Task: estimate the r²SCAN result for the (010) face of WRh2 [Pnma] (8.7 Å film).
Answer: avg. NN distance r_NN 2.579 Å, film thickness t from the outermost nuclear positions 6.594 Å and shortest interatomic distance 2.558 Å

Task: estimate the PBEsol result for CaCu3O4 [Cmmm] (remark: doubtful).
Answer: formation enthalpy -1.16 eV atom⁻¹

Task: estimate the r2SCAN+SOC result for the (100) face of HgSn3SbAs [P21/m] (8.7 Å film).
Answer: work function Φ 4.22 eV

Q: What does MVS give for the (101) face of Ca4Mg [I4/m] (11.1 Å film)?
A: The density of states N(E) averaged over approximately E_F ± 0.2 eV is 1.014 states/eV per atom.